DFT results

1. hexagonal SiC (P6_3mc, #186), substitutional B on the Si site at the Si-core 30° Shockley partial in the basal plane, 4H polytype, Burgers vector 1/3⟨1-100⟩, line along ⟨11-20⟩, glide plane (0001), core structure: glide set, with its core atoms paired along the line, one defect per 12.3 Å of line: r2SCAN (remark: not checked against measurements) transition level above the bulk valence band (+1/0, at the core) 1.42 eV, transition level above the bulk valence band (0/-1, at the core) 1.52 eV, transition level above the bulk valence band (0/-1, in the bulk) 0.12 eV
2. cubic GaAs (F-43m, #216), Ga-site Si at the 30° As-core Shockley partial, Burgers vector 1/6⟨112⟩, line along ⟨110⟩, glide plane (111), core structure: glide set, with its core atoms paired along the line, one defect per 16.0 Å of line: r2SCAN (remark: not checked against measurements; includes the potential of a charged line, which depends on the cell) transition level above the bulk valence band (+1/-1, at the core) 0.42 eV
3. Si (Fd-3m), interstitial F at the Frank partial of interstitial type, Burgers vector 1/3⟨111⟩, line along ⟨110⟩, fault plane (111), core structure: 5/7 ring, with every atom fourfold, one defect per 15.4 Å of line: r2SCAN (remark: not checked against measurements) transition level above the bulk valence band (+1/-1, in the bulk) 0.56 eV